Calculated properties

| crystal | symmetry | method | result |
|---|---|---|---|
| Cs$_{2}$Be$_{2}$Br$_{5}$Cl | Cm | r2SCAN | mean shortest distance from Cl to any other atom 2.053 Å; mean shortest distance from Br to any other atom 2.168 Å |
| RbAlBr3Cl3 | P1 | r2SCAN | mean shortest distance from Cl to any other atom 2.172 Å |